Calculated properties

1. orthorhombic SiI3At (Pmn21, no. 31), at p = 2 GPa: HSE06+D3 maximum first-shell Si–neighbour separation r_max 2.503 Å, change in cell volume -21.94 %
2. monoclinic Ag2HgSiS3Te (Cm, no. 8), -1% isotropic strain within the (010) plane: HSE06 maximum first-shell Si–neighbour separation r_max 2.131 Å, perpendicular strain ε⊥ along the (010) normal 1.159 %
3. triclinic CuAg3Si2Se6 (P1, no. 1), at p = 2 GPa: PBEsol maximum first-shell Si–neighbour separation r_max 2.413 Å, change in cell volume -5.405 %
4. orthorhombic Sn5Pb3Si2 (Imm2, no. 44), -1.5% isotropic strain within the (010) plane: r2SCAN maximum first-shell Si–neighbour separation r_max 2.721 Å, perpendicular strain ε⊥ along the (010) normal 1.306 %